First-principles data

According to HSE, trigonal GdYO2S (P3m1, trigonal) has a theoretical least direct gap of 4.30 eV.

According to HSE, triclinic K6NiSi2O8 (P-1, triclinic) has a theoretical least direct gap of 4.44 eV and a theoretical band gap with spin-orbit coupling of 4.42 eV.

At the HSE level, rhombohedral Ba3UZrS6 (R-3c, rhombohedral) shows a theoretical least direct gap of 0.80 eV.

According to HSE, Li3YPu2S6 (C2/m) has a theoretical least direct gap of 2.49 eV.

At the HSE level, orthorhombic K3ScMo3O12 (Pca21, orthorhombic) shows a theoretical least direct gap of 5.58 eV and a theoretical band gap with spin-orbit coupling of 5.55 eV.

At the HSE level, orthorhombic CsCuCdS2 (Cmme, orthorhombic) shows a theoretical least direct gap of 3.51 eV and a theoretical band gap with spin-orbit coupling of 3.22 eV.

At the HSE level, monoclinic BaHfSe3 (C2/c, monoclinic) shows a theoretical least direct gap of 0.54 eV, a theoretical band gap with spin-orbit coupling of 0.38 eV and a theoretical least direct gap with spin-orbit coupling of 0.38 eV.

According to HSE, Au2F5 (C2/c) has a theoretical least direct gap of 0.83 eV.